First-principles data

r²SCAN+SOC gives the point defect Sn_As in LaAuAs (P63/mmc) (1 in 8) a density of states within about 0.4 eV of the Fermi level of 0.602 states/eV per atom.
HSE06 hybrid DFT gives Sr2CaMgCl8 (Immm) an energy of formation of -2.41 eV/atom.